Task: estimate the HSE06 hybrid DFT result for the (110) surface of Rb2TaF2Br4 (C2/m) (5.9 Å film).
Answer: theoretical electronic band gap 0.00 eV

Task: estimate the HISS result for monoclinic AsBaSb (#11).
Answer: theoretical electronic band gap 0.00 eV

Task: estimate the GW (G₀W₀@r²SCAN) result for NiWO4 (P2/c) (remark: not the ground state).
Answer: theoretical electronic band gap 3.57 eV
When it is measured, the band gap is 2.97 eV (wolframite).

Q: What does GGA-PBEsol give for a (0001) slab of rhombohedral MnPt3Sb8 (#148) (7.4 Å thick) (remark: not the ground state)?
A: The theoretical electronic band gap is 0.00 eV.

Task: estimate the HISS result for a film, in (100) orientation, of BaGePRh2 (about 8 Å thick, with cobalt in place of the outermost rhodium).
Answer: theoretical electronic band gap 0.00 eV

Task: estimate the HSE06 hybrid DFT result for a (10-11) slab of rhombohedral Au2Ca4Ge (#166) (8.6 Å thick).
Answer: theoretical electronic band gap 0.00 eV

Q: What does HSEsol give for a sheet of PoHgSe2 (C2/m) (2 layers)?
A: The theoretical electronic band gap is 1.23 eV.

Task: estimate the HISS result for the (001) surface of ZrTa5Ru6 (P2/m) (6.8 Å film).
Answer: theoretical electronic band gap 0.00 eV